According to DFT (r2SCAN), an O atom (bonded to 3 In and 1 Zn; 3.67 Å from the defect) at an O vacancy (charge +2; the missing O was bonded to 1 In, 1 Ga and 1 Zn; nearest metals In at 2.4 Å, Zn at 2.5 Å, Ga at 3.0 Å, Ga at 3.4 Å and Zn at 3.8 Å) in low-density amorphous InGaZnO4 (4.75 g/cm³) (remark: such values missed their lab check; a learned potential made the glass; includes a lasting rearrangement of the glass) has a ¹⁷O quadrupole coupling constant (C_Q) of 1.94 MHz and a η_Q of 0.59.